DFT results

Bi₂Se (P3̄m1, #164) was studied in r2SCAN+D4, where its density equals 8.58 g/cm³, its E_compound − E_competing phases equals 7 meV per atom and its density of states at the Fermi energy equals 0.05 per eV per atom. BaZr₄N₆ (C2/c, #15) was studied in DFT (r2SCAN), where its density equals 5.68 g/cm³ and its cohesive energy equals 6.61 eV atom⁻¹. Within DFT (r2SCAN), Li₂Be₇Nb₂O₁₁ (P3m1, #156) is found to have a density of 4.20 g/cm³, an E_compound − E_competing phases of 51 meV per atom and a cohesive energy of 6.15 eV atom⁻¹. MnTi₇O₁₆ (P2/m, #10) was studied in DFT (r2SCAN), where its density equals 4.36 g/cm³, its E_compound − E_competing phases equals 19 meV per atom and its cohesive energy equals 6.54 eV atom⁻¹.